the reaction TiCpCl3* → Ti(cyclo[CCHCHCHCH])Cl3* + H* on Al-terminated γ-TiAl(110) precovered with 6.6 H per nm² (1.37 nm² cell) was studied in harmonic transition-state theory on rev-vdW-DF2 (remark: this method missed its lab check on clean surfaces' barriers; the layer rearranges into a lower form than its reference; the layer has a lower arrangement that the search missed; counts from the reactant's rearranged layer; the top may be too high, as its layer is in a higher form than the reactant's; may be too fast, as any rise to the separated fragments isn't counted), where its log10(k$_{1}$/s⁻¹), forward step, T = 200 °C equals 0.5, its log10(k$_{1}$/s⁻¹), forward step, T = 300 °C equals 2.6 and its log10(k$_{1}$/s⁻¹), forward step, T = 400 °C equals 4.0.
Within harmonic transition-state theory on r2SCAN+rVV10//rev-vdW-DF2, the reaction Me-amd* → CH3NC(CH3)NCH2* + H* on Al-terminated NiAl(100) (Me-amd: N,N'-dimethylacetamidinate) (remark: the same calculation in rev-vdW-DF2 missed its lab check on barriers) is found to have a log10(k$_{1}$/s⁻¹), forward step, T = 200 °C of 6.9, a log10(k$_{1}$/s⁻¹), forward step, T = 300 °C of 7.9, a log10(k$_{1}$/s⁻¹), forward step, T = 400 °C of 8.7 and a 300 °C reverse rate constant per site at unit coverages, log10(k/s⁻¹) of 3.8.
Within harmonic transition-state theory on RPBE//rev-vdW-DF2, the reaction Ti(N(CH3)2)2Cl2* → Ti(N(CH3)2)2Cl* + Cl* on Si-terminated C54-TiSi2(111) precovered with 5.1 I per nm² (1.36 nm² cell) (remark: the barrier may be too high, as the path starts above the reactants' lowest state; the layer rearranges into a higher form than its reference, and a lower one may exist; may be too fast, as any rise to the separated fragments isn't counted; the reactant is unbound in this method, so this means little) is found to have a log10(k$_{1}$/s⁻¹), forward step, T = 200 °C of 4.0, a log10(k$_{1}$/s⁻¹), forward step, T = 300 °C of 5.4 and a log10(k$_{1}$/s⁻¹), forward step, T = 400 °C of 6.4.
the elementary step SiH$_{3}$Cl* → SiH$_{2}$Cl* + H* on CoSi(100) (Co/Si termination, PF$_{3}$ precoverage 4.3 nm⁻²) (1.17 nm² cell) was studied in harmonic transition-state theory on r2SCAN+rVV10//rev-vdW-DF2 (remark: the same calculation in rev-vdW-DF2 missed its lab check on clean surfaces' barriers; it may split as it lands; the slab's lower magnetic state isn't used), where its log10(k$_{1}$/s⁻¹), forward step, T = 200 °C equals 12.1, its log10(k$_{1}$/s⁻¹), forward step, T = 300 °C equals 12.2 and its log10(k$_{1}$/s⁻¹), forward step, T = 400 °C equals 12.3.
Within harmonic transition-state theory on RPBE//rev-vdW-DF2, SiI$_{2}$* dissociation to SiI* + I* over the hexagonal MoSi$_{2}$(10$\bar{1}$1) surface with Si termination (remark: the surface itself rearranges) is found to have a log10(k$_{1}$/s⁻¹), forward step, T = 200 °C of 11.9, a log10(k$_{1}$/s⁻¹), forward step, T = 300 °C of 12.0, a log10(k$_{1}$/s⁻¹), forward step, T = 400 °C of 12.0 and a 300 °C reverse rate constant per site at unit coverages, log10(k/s⁻¹) of 6.7.
Within harmonic transition-state theory on RPBE//rev-vdW-DF2, the reaction NH* + O* → OH* + N* on Al-terminated D023-ZrAl3(110) is found to have a log10 of the forward rate constant in s⁻¹ at 200 °C, per site at unit coverages of -0.5, a log10 of the forward rate constant in s⁻¹ at 300 °C, per site at unit coverages of 1.8, a log10 of the forward rate constant in s⁻¹ at 400 °C, per site at unit coverages of 3.5 and a 300 °C reverse rate constant per site at unit coverages, log10(k/s⁻¹) of 6.2.
Within harmonic transition-state theory on rev-vdW-DF2, the reaction Mo(PhEt)2* → Mo(cyclo[C(CHCH3)CHCHCHCHCH])(PhEt)* + H* on Mo(321) precovered with 7.8 H per nm² (1.67 nm² cell, PhEt: ethylbenzene) (remark: this method missed its lab check on clean surfaces' barriers; an adsorbate's ring lies on the surface, and has nearly left its metal; may be too fast, as any rise to the separated fragments isn't counted) is found to have a log10(k$_{1}$/s⁻¹), forward step, T = 200 °C of 8.0, a log10(k$_{1}$/s⁻¹), forward step, T = 300 °C of 8.8 and a log10(k$_{1}$/s⁻¹), forward step, T = 400 °C of 9.3.
Within harmonic transition-state theory on rev-vdW-DF2, the bond-breaking step CHCHCHCHCHCCHCH* → CHCHCCHCH* + CHCHCH* on η2-CuAl(001) (b < c < a) terminated in Al/Cu (remark: this method missed its lab check on barriers; the surface itself rearranges) is found to have a log10(k$_{1}$/s⁻¹), forward step, T = 200 °C of 1.7, a log10(k$_{1}$/s⁻¹), forward step, T = 300 °C of 3.7, a log10(k$_{1}$/s⁻¹), forward step, T = 400 °C of 5.0 and a 300 °C reverse rate constant per site at unit coverages, log10(k/s⁻¹) of 1.0.
the reaction Rh(acac)(cod)* + O* → Rh(CH3C(O)CHC(CH2)O)(cod)* + OH* on Rh(211) (acac: acetylacetonate, cod: 1,5-cyclooctadiene) was studied in harmonic transition-state theory on optB88-vdW//rev-vdW-DF2 (remark: the same calculation in rev-vdW-DF2 missed its lab check on barriers; the barrier may be too low, as DFT didn't follow the whole path; the barrier may be far too high, as the path may not begin at the reactant's lowest pose), where its log10 of the forward rate constant in s⁻¹ at 200 °C, per site at unit coverages equals 1.9, its log10 of the forward rate constant in s⁻¹ at 300 °C, per site at unit coverages equals 3.8, its log10 of the forward rate constant in s⁻¹ at 400 °C, per site at unit coverages equals 5.1 and its 300 °C reverse rate constant per site at unit coverages, log10(k/s⁻¹) equals -0.9.
Al(N(CH$_{3}$)$_{2}$)(EtCp)(ads) → Al(N(CH$_{3}$)$_{2}$)(ads) + EtCp(ads) on RuAl(110) (mixed Al/Ru termination) was studied in harmonic transition-state theory on rev-vdW-DF2 (remark: this method missed its lab check on barriers; an adsorbate's ring lies on the surface, and has nearly left its metal; the barrier may be far too high, as the top wasn't joined to the reactant; no saddle, as the path falls straight to the products), where its log10(k$_{1}$/s⁻¹), forward step, T = 200 °C equals 11.5, its log10(k$_{1}$/s⁻¹), forward step, T = 300 °C equals 12.0 and its log10(k$_{1}$/s⁻¹), forward step, T = 400 °C equals 12.4.
the reaction Ir(C2H4)2(acac)* → Ir(CH3C(O)CC(CH3)O)(C2H4)2* + H* on Ir(111) precovered with 6.2 CH3 per nm² (1.61 nm² cell, acac: acetylacetonate) was studied in harmonic transition-state theory on optB88-vdW//rev-vdW-DF2 (remark: the same calculation in rev-vdW-DF2 missed its lab check on clean surfaces' barriers; may be too fast, as any rise to the separated fragments isn't counted), where its log10(k$_{1}$/s⁻¹), forward step, T = 200 °C equals -5.6, its log10(k$_{1}$/s⁻¹), forward step, T = 300 °C equals -2.8, its log10(k$_{1}$/s⁻¹), forward step, T = 400 °C equals -0.8 and its log10 of the reactive uptake coefficient at 300 °C, excluding site blocking by the layer equals -12.9.
the reaction MoF5* + Si* → MoF4* + SiF* on Si-terminated Mo5Si3(110) was studied in harmonic transition-state theory on r2SCAN+rVV10//rev-vdW-DF2 (remark: the same calculation in rev-vdW-DF2 missed its lab check on barriers; a much lower path may exist), where its log10 of the forward rate constant in s⁻¹ at 200 °C, per site at unit coverages equals -2.7, its log10 of the forward rate constant in s⁻¹ at 300 °C, per site at unit coverages equals 0.2, its log10 of the forward rate constant in s⁻¹ at 400 °C, per site at unit coverages equals 2.2 and its 300 °C reverse rate constant per site at unit coverages, log10(k/s⁻¹) equals -5.6.
Within harmonic transition-state theory on rev-vdW-DF2, the reaction Ni(CH2CHCH2)(Cp)* + H* → Ni(Cp)* + CH3CHCH2* on Ni(111) (remark: this method missed its lab check on barriers; the program warned about an electronic state; the path may rise further; only an estimate, as no saddle converged) is found to have a log10 of the forward rate constant in s⁻¹ at 200 °C, per site at unit coverages of 3.5, a log10 of the forward rate constant in s⁻¹ at 300 °C, per site at unit coverages of 5.1, a log10 of the forward rate constant in s⁻¹ at 400 °C, per site at unit coverages of 6.2 and a 300 °C reverse rate constant per site at unit coverages, log10(k/s⁻¹) of -5.0.
Within harmonic transition-state theory on RPBE//rev-vdW-DF2, CH$_{3}$CH(CH$_{3}$)NC(CH$_{2}$)NCH(CH$_{3}$)CH$_{3}$* → CH$_{3}$CH(CH$_{3}$)NC(CH)NCH(CH$_{3}$)CH$_{3}$* + H* on Co/Si-terminated CoSi$_{2}$(110) is found to have a log10(k$_{1}$/s⁻¹), forward step, T = 200 °C of 6.5, a log10(k$_{1}$/s⁻¹), forward step, T = 300 °C of 7.7, a log10(k$_{1}$/s⁻¹), forward step, T = 400 °C of 8.5 and a 300 °C reverse rate constant per site at unit coverages, log10(k/s⁻¹) of 6.5.
the reaction RuCp2* → Ru(Cp)* + (Cp)* on Ru(10-15) precovered with 8.9 NH per nm² (1.69 nm² cell) was studied in harmonic transition-state theory on rev-vdW-DF2 (remark: this method missed its lab check on clean surfaces' barriers; may be too fast, as any rise to the separated fragments isn't counted), where its log10(k$_{1}$/s⁻¹), forward step, T = 200 °C equals -2.3, its log10(k$_{1}$/s⁻¹), forward step, T = 300 °C equals 0.1, its log10(k$_{1}$/s⁻¹), forward step, T = 400 °C equals 1.8 and its log10 of the reactive uptake coefficient at 300 °C, excluding site blocking by the layer equals -9.7.
Within harmonic transition-state theory on rev-vdW-DF2, the SiH$_{3}$–Cl bond-breaking step SiH$_{3}$Cl* → SiH$_{3}$* + Cl* on Si-terminated TaSi$_{2}$(10$\bar{1}$2) with 7.9 CH$_{3}$O nm⁻² preadsorbed (1.53 nm² cell) (remark: this method missed its lab check on clean surfaces' barriers; the surface itself rearranges; an adsorbed state may be short-lived; it may split as it lands; the layer has a lower arrangement that the search missed; the search may have missed a lower arrangement of the layer; may include a further rebuilding of the surface; no saddle, and the path may rise further) is found to have a log10(k$_{1}$/s⁻¹), forward step, T = 200 °C of 8.9, a log10(k$_{1}$/s⁻¹), forward step, T = 300 °C of 9.6 and a log10(k$_{1}$/s⁻¹), forward step, T = 400 °C of 10.1.
Within harmonic transition-state theory on optB88-vdW//rev-vdW-DF2, adsorbed MoCl$_{5}$ reacting with adsorbed Si to give adsorbed MoCl$_{4}$ plus adsorbed SiCl on the Si-terminated (110) surface of Mo$_{3}$Si precovered with 8.9 Si per nm² (1.35 nm² cell) (remark: the same calculation in rev-vdW-DF2 missed its lab check on clean surfaces' barriers; it may split as it lands; may be too fast, as any rise to the separated fragments isn't counted) is found to have a log10 of the forward rate constant in s⁻¹ at 200 °C, per site at unit coverages of 5.8, a log10 of the forward rate constant in s⁻¹ at 300 °C, per site at unit coverages of 7.1 and a log10 of the forward rate constant in s⁻¹ at 400 °C, per site at unit coverages of 8.0.
Within harmonic transition-state theory on optB88-vdW//rev-vdW-DF2, Hf(NH$_{2}$)I$_{4}$* → Hf(NH$_{2}$)I$_{3}$* + I* on Hf/N-terminated HfN(100) (remark: the same calculation in rev-vdW-DF2 missed its lab check on barriers) is found to have a log10(k$_{1}$/s⁻¹), forward step, T = 200 °C of 10.0, a log10(k$_{1}$/s⁻¹), forward step, T = 300 °C of 10.5, a log10(k$_{1}$/s⁻¹), forward step, T = 400 °C of 10.8 and a 300 °C reverse rate constant per site at unit coverages, log10(k/s⁻¹) of 2.4.
Within harmonic transition-state theory on rev-vdW-DF2, the reaction CH3NC(CH)N* → CH3NCCH* + N* on Al/Cu-terminated θ-CuAl2(101) (remark: this method missed its lab check on barriers; the surface itself rearranges) is found to have a log10(k$_{1}$/s⁻¹), forward step, T = 200 °C of 2.0, a log10(k$_{1}$/s⁻¹), forward step, T = 300 °C of 4.1, a log10(k$_{1}$/s⁻¹), forward step, T = 400 °C of 5.6 and a 300 °C reverse rate constant per site at unit coverages, log10(k/s⁻¹) of 8.2.
Within harmonic transition-state theory on optB88-vdW//rev-vdW-DF2, the reaction Ni(PF3)4* → Ni(PF3)3* + PF3* on Ni/Si-terminated NiSi(111) precovered with 2.6 H per nm² (1.54 nm² cell) (remark: the same calculation in rev-vdW-DF2 missed its lab check on clean surfaces' barriers; may be too fast, as any rise to the separated fragments isn't counted) is found to have a log10(k$_{1}$/s⁻¹), forward step, T = 200 °C of 2.1, a log10(k$_{1}$/s⁻¹), forward step, T = 300 °C of 4.1, a log10(k$_{1}$/s⁻¹), forward step, T = 400 °C of 5.6 and a log10 of the reactive uptake coefficient at 300 °C, excluding site blocking by the layer of -6.9.
SiFI* → SiF* + I* on Si-terminated ZrSi$_{2}$(021) (c < a < b) was studied in harmonic transition-state theory on RPBE//rev-vdW-DF2, where its log10(k$_{1}$/s⁻¹), forward step, T = 200 °C equals 8.6, its log10(k$_{1}$/s⁻¹), forward step, T = 300 °C equals 9.2, its log10(k$_{1}$/s⁻¹), forward step, T = 400 °C equals 9.7 and its 300 °C reverse rate constant per site at unit coverages, log10(k/s⁻¹) equals 2.1.
the reaction TaF* → Ta* + F* on Al-terminated Al3Ta(110) precovered with 9.3 C per nm² (1.4 nm² cell) was studied in harmonic transition-state theory on rev-vdW-DF2 (remark: this method missed its lab check on clean surfaces' barriers; the surface itself rearranges; the layer rearranges into a lower form than its reference; an adsorbed state may be short-lived; the layer has a lower arrangement that the search missed; the barrier may be too high, as the path starts above the reactants' lowest state; the saddle has no imaginary mode on a rigid slab; counts from the reactant's rearranged layer; the top may be too high, as its layer is in a higher form than the reactant's; the search may have missed a lower arrangement of the layer; may include a further rebuilding of the surface; the barrier may be too low, as DFT didn't follow the whole path), where its log10(k$_{1}$/s⁻¹), forward step, T = 200 °C equals -4.9, its log10(k$_{1}$/s⁻¹), forward step, T = 300 °C equals -1.9 and its log10(k$_{1}$/s⁻¹), forward step, T = 400 °C equals 0.2.
the reaction Ru(chd)(CO)* → Ru(chd)* + CO* on Ru/Si-terminated CsCl-type RuSi(110) precovered with 14.4 Si per nm² (0.97 nm² cell, chd: 1,3-cyclohexadiene) was studied in harmonic transition-state theory on RPBE//rev-vdW-DF2 (remark: the surface itself rearranges; the saddle has no imaginary mode on a rigid slab), where its log10(k$_{1}$/s⁻¹), forward step, T = 200 °C equals -2.4, its log10(k$_{1}$/s⁻¹), forward step, T = 300 °C equals 0.2 and its log10(k$_{1}$/s⁻¹), forward step, T = 400 °C equals 2.0.
the reaction Ta((CH3)3CN)(N(CH3)2)(NH)* + H* → Ta((CH3)3CN)(NH)* + HN(CH3)2* on N-terminated ε-TaN(10-11) was studied in harmonic transition-state theory on rev-vdW-DF2 (remark: this method missed its lab check on barriers; the saddle is only one stage's, and another may be higher; DFT didn't follow the whole path), where its log10 of the forward rate constant in s⁻¹ at 200 °C, per site at unit coverages equals -13.9, its log10 of the forward rate constant in s⁻¹ at 300 °C, per site at unit coverages equals -9.1, its log10 of the forward rate constant in s⁻¹ at 400 °C, per site at unit coverages equals -5.7 and its 300 °C reverse rate constant per site at unit coverages, log10(k/s⁻¹) equals 2.5.
the reaction cyclo[CH2CH2CH2CHCH]* → cyclo[CH2CH2CHCHCH]* + H* on Mo/N-terminated β-Mo2N(001) was studied in harmonic transition-state theory on r2SCAN+rVV10//rev-vdW-DF2 (remark: the same calculation in rev-vdW-DF2 missed its lab check on barriers), where its log10(k$_{1}$/s⁻¹), forward step, T = 200 °C equals 10.3, its log10(k$_{1}$/s⁻¹), forward step, T = 300 °C equals 10.7, its log10(k$_{1}$/s⁻¹), forward step, T = 400 °C equals 11.0, its 300 °C reverse rate constant per site at unit coverages, log10(k/s⁻¹) equals 5.8 and its log10 of the reaction probability per gas-surface collision at 300 °C equals 0.0.
the reaction CH2CHCH* → CH2CCH* + H* on Al-terminated Ni2Al3(10-11) was studied in harmonic transition-state theory on optB88-vdW//rev-vdW-DF2 (remark: the same calculation in rev-vdW-DF2 missed its lab check on barriers), where its log10(k$_{1}$/s⁻¹), forward step, T = 200 °C equals 1.9, its log10(k$_{1}$/s⁻¹), forward step, T = 300 °C equals 3.8, its log10(k$_{1}$/s⁻¹), forward step, T = 400 °C equals 5.2 and its 300 °C reverse rate constant per site at unit coverages, log10(k/s⁻¹) equals 1.4.
Within harmonic transition-state theory on optB88-vdW//rev-vdW-DF2, the surface reaction Zn(C$_{2}$H$_{5}$)(ads) + H(ads) → Zn(ads) + C$_{2}$H$_{6}$(ads) on Pt(111) (remark: the same calculation in rev-vdW-DF2 missed its lab check on barriers) is found to have a log10 of the forward rate constant in s⁻¹ at 200 °C, per site at unit coverages of 2.7, a log10 of the forward rate constant in s⁻¹ at 300 °C, per site at unit coverages of 4.4, a log10 of the forward rate constant in s⁻¹ at 400 °C, per site at unit coverages of 5.6 and a 300 °C reverse rate constant per site at unit coverages, log10(k/s⁻¹) of 2.9.
the elementary step Si$_{2}$H$_{6}$(ads) → SiH$_{3}$SiH$_{2}$(ads) + H(ads) on CH$_{2}$CHCH$_{2}$-precovered (2.9 nm⁻²) δ-Ni$_{2}$Si(100) with Ni termination, indexed in the b < a < c setting (1.05 nm² cell) was studied in harmonic transition-state theory on rev-vdW-DF2 (remark: this method missed its lab check on clean surfaces' barriers; the layer rearranges into a higher form than its reference, and a lower one may exist; it may split as it lands), where its log10(k$_{1}$/s⁻¹), forward step, T = 200 °C equals 12.8, its log10(k$_{1}$/s⁻¹), forward step, T = 300 °C equals 12.8 and its log10(k$_{1}$/s⁻¹), forward step, T = 400 °C equals 12.9.
the reaction Al(CH3CH(CH2)CH3)3F* → Al(CH3CH(CH2)CH3)2F* + CH3CH(CH2)CH3* on Al/Ir-terminated IrAl(110) was studied in harmonic transition-state theory on rev-vdW-DF2 (remark: this method missed its lab check on barriers; a bond is so stretched that an adsorbate may be little more than its pieces; the path may not begin at the reactant's pose; DFT didn't follow the whole path), where its log10(k$_{1}$/s⁻¹), forward step, T = 300 °C equals 6.7, its log10(k$_{1}$/s⁻¹), forward step, T = 400 °C equals 7.5 and its 300 °C reverse rate constant per site at unit coverages, log10(k/s⁻¹) equals -3.7.
CH$_{3}$CH(CH$_{3}$)OH* → CH$_{3}$CH(CH$_{3}$)O* + H* on Si/Ti-terminated Ti$_{5}$Si$_{3}$(0001) was studied in harmonic transition-state theory on r2SCAN+rVV10//rev-vdW-DF2 (remark: the same calculation in rev-vdW-DF2 missed its lab check on barriers; run without spin, with rev-vdW-DF2's change with spin added; the program warned about an electronic state; the saddle is mainly another motion than the bond's breaking), where its log10(k$_{1}$/s⁻¹), forward step, T = 200 °C equals 11.8, its log10(k$_{1}$/s⁻¹), forward step, T = 300 °C equals 11.8, its log10(k$_{1}$/s⁻¹), forward step, T = 400 °C equals 11.8, its 300 °C reverse rate constant per site at unit coverages, log10(k/s⁻¹) equals -15.6 and its log10 of the reaction probability per gas-surface collision at 300 °C equals 0.0.